First-principles data

Task: estimate the PBEsol result for Bi at the Ru position (Bi(Ru)) in Sn2Ru (space group I4/mcm) (25% Bi).
Answer: density of states within about 0.4 eV of the Fermi energy 0.466 states/eV per atom